Computed values

## α-aluminium oxide, interstitial gold atom, charge 0, spin 1/2, about C1 symmetry, nucleus: O with 3 Al at 1.80 to 1.90 Å and 1 Au at 2.19 Å, 2.19 Å from the atom with the most spin
r²SCAN on HSE06 geometries results
remark: this charge is never the stable one
quadrupole coupling eQVzz/h of ¹⁷O: -1.58 MHz
net spin on the atom (in its Voronoi cell): 0.129 electrons

## m-zirconium oxide, hafnium–lanthanum complex (Hf$_{\mathrm{Zr}}$–La$_{\mathrm{Zr}}$), charge 0, spin 1/2, about C1 symmetry, nucleus: O with 1 Hf at 2.04 Å, 1 O at 2.11 Å, 1 Zr at 2.12 Å and 1 La at 2.38 Å, with the most spin
r²SCAN on HSE06 geometries results
remark: a lower, rearranged state exists
quadrupole coupling eQVzz/h of ¹⁷O: -7.25 MHz
net spin on the atom (in its Voronoi cell): 0.453 electrons

## baddeleyite-type hafnium dioxide, niobium–sulfur complex (Nb$_{\mathrm{Hf}}$–S$_{\mathrm{O}}$), charge 0, spin 1/2, on the O site with 3 Hf at a mean 2.08 Å, about C1 symmetry, nucleus: O with 1 Nb at 2.11 Å and 3 Hf at 2.15 to 2.24 Å, 2.11 Å from the atom with the most spin, the lower in isotropic coupling's size of 2 such
r²SCAN on HSE06 geometries results
quadrupole coupling eQVzz/h of ¹⁷O: 1.04 MHz
net spin on the atom (in its Voronoi cell): 0.022 electrons